With r2SCAN meta-GGA, we obtain for Nb₆Mn₁₆Si₇ [Fm3̄m, cubic] a mass per unit volume of 7.01 g/cm^3, an energy relative to the most stable decomposition products of 112 meV/atom, an E_coh per atom of 4.54 eV/atom and a density of states at the Fermi level of 0.54 per eV per atom.

With r2SCAN+U, we obtain for MgVMoO4 [Imma] a mass per unit volume of 4.90 g/cm^3 and an energy relative to the most stable decomposition products of 4 meV/atom.

Calculations on CmPtAl [Pnma, orthorhombic] with r2SCAN meta-GGA yield a mass per unit volume of 12.81 g/cm^3, an energy relative to the most stable decomposition products of -58 meV/atom, an E_coh per atom of 5.47 eV/atom and a density of states at the Fermi level of 0.46 per eV per atom.

With r2SCAN+rVV10, we obtain for KMn₄BiAs₂ [P4mm, tetragonal] a mass per unit volume of 5.55 g/cm^3, an energy relative to the most stable decomposition products of 14 meV/atom and an E_coh per atom of 3.34 eV/atom.

With r2SCAN meta-GGA, we obtain for RbMo₃O₆S₂ [C2/m, monoclinic] a mass per unit volume of 3.20 g/cm^3, an energy relative to the most stable decomposition products of 113 meV/atom and an E_coh per atom of 5.16 eV/atom.

Calculations on RbCuRu₂O₆ [P1̄, triclinic] with r2SCAN+rVV10 yield a mass per unit volume of 5.03 g/cm^3, an energy relative to the most stable decomposition products of 58 meV/atom and an E_coh per atom of 4.72 eV/atom.

Calculations on RuOF [Pmn2₁, orthorhombic] with r2SCAN meta-GGA yield a mass per unit volume of 6.57 g/cm^3, an energy relative to the most stable decomposition products of 69 meV/atom and an E_coh per atom of 4.73 eV/atom.

Calculations on 2H-SnS₂ [P3̄m1, trigonal] with r2SCAN meta-GGA yield a mass per unit volume of 4.14 g/cm^3 and an E_coh per atom of 3.55 eV/atom. In experiments on SnS2 (P-3m1), the density is 4.5 g/cm³ (berndtite, synthetic) and the cohesive energy is 3.49 eV per atom (heats of formation).

With r2SCAN meta-GGA, we obtain for Ba5Mn6C2P6 [Pm] a mass per unit volume of 4.63 g/cm^3, an energy relative to the most stable decomposition products of 63 meV/atom, an E_coh per atom of 4.26 eV/atom and a density of states at the Fermi level of 0.16 per eV per atom.

With GGA-PBE, we obtain for YNiSnH [Pnma, orthorhombic] a mass per unit volume of 7.06 g/cm^3, an energy relative to the most stable decomposition products of -49 meV/atom, an E_coh per atom of 4.24 eV/atom and a density of states at the Fermi level of 0.51 per eV per atom.

Calculations on ZrIrGe [Pnma] with r2SCAN meta-GGA yield a mass per unit volume of 11.75 g/cm^3, an energy relative to the most stable decomposition products of -96 meV/atom, an E_coh per atom of 6.53 eV/atom and a density of states at the Fermi level of 0.58 per eV per atom.

With r2SCAN meta-GGA, we obtain for K₃Ca₂MnBi₃ [P4/nmm, tetragonal] a mass per unit volume of 4.32 g/cm^3, an energy relative to the most stable decomposition products of 32 meV/atom and an E_coh per atom of 2.56 eV/atom.

Calculations on Al₂VO₃(OH)₃ [Pmn2₁, orthorhombic] with r2SCAN+U+rVV10 yield a mass per unit volume of 3.81 g/cm^3 and an energy relative to the most stable decomposition products of 31 meV/atom.

Calculations on EuHfO2(PO4) [Fmm2] with r2SCAN meta-GGA yield a mass per unit volume of 7.05 g/cm^3, an energy relative to the most stable decomposition products of 192 meV/atom and an E_coh per atom of 6.27 eV/atom.

Calculations on GdPt₃B₂ [P6/mmm, hexagonal] with r2SCAN meta-GGA yield a mass per unit volume of 14.94 g/cm^3, an energy relative to the most stable decomposition products of 208 meV/atom, an E_coh per atom of 6.18 eV/atom and a density of states at the Fermi level of 0.40 per eV per atom.

Calculations on EuNiSi3 [I4mm] with GGA-PBE yield a mass per unit volume of 5.95 g/cm^3, an energy relative to the most stable decomposition products of -31 meV/atom, an E_coh per atom of 4.67 eV/atom and a density of states at the Fermi level of 0.45 per eV per atom.